Computed values

B3LYP-D4/C-PCM with no outer waters run on [InCl₆]³⁻ in aqueous solution, octahedral, singlet finished: shortest bond length from In to Cl = 2.591 Å, longest bond length from In to Cl = 2.598 Å